- W(110) (clean surface), bis(ethylbenzene)molybdenum adsorbed on a full inhibitor layer of butanal (bound by butanal → C4H7O* + ½ H2; 4.0 per nm²), supercell area 1.48 nm², p_gas = 10 Pa: transition-state theory on optB88-vdW//r²SCAN+rVV10 (remark: not checked against measurements; with estimated vibrations) log10 of the equilibrium fractional coverage by the intact molecule at 250 °C, ignoring reactions -5.6
- non-crystalline Si3N4 with 4.3 surface NH2 and 4.3 surface NH per square nanometer, tricarbonyl(2,3-dimethylbutadiene)ruthenium adsorbed, supercell area 1.16 nm², p_gas = 10 Pa: transition-state theory on HSE06-D3(BJ)//r²SCAN+rVV10 (remark: not checked against measurements; one patch of a glass that a learned potential made; the slab has a lower form) log10 of the equilibrium fractional coverage by the intact molecule at 250 °C, ignoring reactions -6.3
- a-Al2O3 (7.2 OH/nm²), Mo(CO)6 adsorbed on a full inhibitor layer of 1,2,4-triazole (bound by triazole + OH* → C2H2N3* + H2O; 2.7 per nm²), supercell area 1.11 nm², p_gas = 10 Pa: transition-state theory on optB88-vdW//r²SCAN+rVV10 (remark: not checked against measurements; one patch of a glass that a learned potential made; the slab has a lower form; with estimated vibrations) log10 of the equilibrium fractional coverage by the intact molecule at 250 °C, ignoring reactions -4.2
- amorphous SiO2 with a methylated surface, used as a model of SiOCH, having 2.8 Si-CH3 and 1.4 OH per square nanometer, tris(acetylacetonato)iridium adsorbed on a full inhibitor layer of (dimethylamino)trimethylsilane (bound by SiMe3(NMe2) + H* → SiC3H9* + C2H7N; 0.7 per nm²), supercell area 1.45 nm², p_gas = 10 Pa: transition-state theory on rev-vdW-DF2//r²SCAN+rVV10 (remark: not checked against measurements; crowded by its periodic images; one patch of a glass that a learned potential made; the slab may have a lower form; with estimated vibrations) log10 of the equilibrium fractional coverage by the intact molecule at 250 °C, ignoring reactions -7.4
- a-HfO2 (6.7 OH/nm²), HfCl4 adsorbed on a full inhibitor layer of ethanethiol (bound by EtSH + OH* → C2H5S* + H2O; 3.3 per nm²), supercell area 1.19 nm², p_gas = 10 Pa: transition-state theory on rev-vdW-DF2//r²SCAN+rVV10 (remark: not checked against measurements; one patch of a glass that a learned potential made; with estimated vibrations) log10 of the equilibrium fractional coverage by the intact molecule at 250 °C, ignoring reactions -3.2
- amorphous MoO3 with 4.1 OH/nm² (model of the native oxide on Mo), MoO2Cl2 adsorbed on a full inhibitor layer of aniline (bound by aniline + OH* → C6H6N* + H2O; 2.7 per nm²), supercell area 1.46 nm², p_gas = 10 Pa: transition-state theory on rev-vdW-DF2//r²SCAN+rVV10 (remark: not checked against measurements; one patch of a glass that a learned potential made; with estimated vibrations) log10 of the equilibrium fractional coverage by the intact molecule at 400 °C, ignoring reactions -9.6
- Ru(0001) (clean surface), RuO4 adsorbed on a full inhibitor layer of trimethoxy(propyl)silane (bound by Si(nPr)(OMe)3 → SiC6H15O3* + ½ H2; 1.9 per nm²), less one molecule per cell,, supercell area 1.57 nm², p_gas = 10 Pa: transition-state theory on r²SCAN+rVV10 (remark: not checked against measurements; with estimated vibrations) log10 of the equilibrium fractional coverage by the intact molecule at 250 °C, ignoring reactions 0.0
- monoclinic ZrO2(-111), hydroxylated (4.5 bridging OH per nm²), HfCl4 adsorbed on a full inhibitor layer of butylphosphonic acid (bound by BuPO3H2 + OH* → PC4H10O3* + H2O; 4.5 per nm²), less one molecule per cell,, supercell area 1.33 nm², p_gas = 10 Pa: transition-state theory on optB88-vdW//r²SCAN+rVV10 (remark: not checked against measurements; a better pose may have been missed; the reference layer relaxed to a lower form; with estimated vibrations) log10 of the equilibrium fractional coverage by the intact molecule at 250 °C, ignoring reactions -6.5
- Mo(110) (clean surface), bis(ethylcyclopentadienyl)ruthenium adsorbed on a full inhibitor layer of acetic acid (bound by AcOH → C2H3O* + O* + ½ H2; 3.9 per nm²), supercell area 1.54 nm², p_gas = 10 Pa: transition-state theory on optB88-vdW//r²SCAN+rVV10 (remark: not checked against measurements; with estimated vibrations) log10 of the equilibrium fractional coverage by the intact molecule at 250 °C, ignoring reactions -3.8
- bare TiN(100), MoF6 adsorbed on a full inhibitor layer of butanethiol (bound by BuSH → C4H9S* + ½ H2; 5.6 per nm²), 1.78 nm² cell, gas at 10 Pa: transition-state theory on rev-vdW-DF2//r²SCAN+rVV10 (remark: not checked against measurements; its electronic state is in doubt; the adsorbed precursor is ionized, so this holds only at about one per cell; the reference layer relaxed to a lower form; with estimated vibrations) log10 of the equilibrium fractional coverage by the intact molecule at 400 °C, ignoring reactions -6.7
- Co(0001) (clean surface), dicarbonyl(methylcyclopentadienyl)(nitrosyl)molybdenum adsorbed, supercell area 0.84 nm², p_gas = 10 Pa: transition-state theory on rev-vdW-DF2//r²SCAN+rVV10 (remark: this method missed its lab check on desorption) log10 of the equilibrium fractional coverage by the intact molecule at 250 °C, ignoring reactions 0.0
- a-TiO2 (4.1 OH/nm²), bis(dimethylamino)dimethylsilane adsorbed, supercell area 1.46 nm², p_gas = 10 Pa: transition-state theory on rev-vdW-DF2//r²SCAN+rVV10 (remark: not checked against measurements; one patch of a glass that a learned potential made) log10 of the equilibrium fractional coverage by the intact molecule at 250 °C, ignoring reactions -6.9
- Cu(111) (clean surface), tetraisopropoxohafnium adsorbed on a full inhibitor layer of acetylacetone (enol) (bound by Hacac → C5H7O2* + ½ H2; 2.7 per nm²), supercell area 1.48 nm², p_gas = 10 Pa: transition-state theory on rev-vdW-DF2//r²SCAN+rVV10 (remark: not checked against measurements; the inhibitors move aside, over an unknown barrier; with estimated vibrations) log10 of the equilibrium fractional coverage by the intact molecule at 250 °C, ignoring reactions -9.7
- Pt(111) (clean surface), trimethoxy(propyl)silane adsorbed, supercell area 1.07 nm², p_gas = 10 Pa: transition-state theory on optB88-vdW//r²SCAN+rVV10 (remark: not checked against measurements; its electronic state is in doubt) log10 of the equilibrium fractional coverage by the intact molecule at 250 °C, ignoring reactions -3.8
- AlN(0001) with 3/4 ML NH2 and 1/4 ML NH3 on the top-layer Al atoms, bis(ethylcyclopentadienyl)ruthenium adsorbed, supercell area 1.00 nm², p_gas = 10 Pa: transition-state theory on HSE06-D3(BJ)//r²SCAN+rVV10 (remark: not checked against measurements; crowded by its periodic images; the polar slab has an unscreened field) log10 of the equilibrium fractional coverage by the intact molecule at 250 °C, ignoring reactions -6.0
- Si(100)-(2×1):Cl with one Cl per dimer atom, GeH4 adsorbed, supercell area 1.18 nm², p_gas = 10 Pa: transition-state theory on ωB97M-V//r²SCAN+rVV10 (remark: not checked against measurements) log10 of the equilibrium fractional coverage by the intact molecule at 250 °C, ignoring reactions -8.3
- Ge(100)-(2×1), with one H on each dimer atom, GeH4 adsorbed, 1.28 nm² cell, gas at 10 Pa: transition-state theory on r²SCAN+rVV10 (remark: not checked against measurements) log10 of the equilibrium fractional coverage by the intact molecule at 250 °C, ignoring reactions -8.6